{"formula": "GaN (hexagonal, P63mc) with 2.78% Ge occupancy on the Ga site (1.2×10²¹ cm⁻³)", "case": "periodic neutral impurities, r2SCAN lattice of the undoped host, spin-orbit coupling neglected", "xc": "TASK on r2SCAN geometries", "remark": "not checked against measurements", "electron–dopant coupling strength (RMS matrix element × cell volume, Δk = 0.61 Å⁻¹, 1.21 eV from the CB edge) [eV Å³]": 80}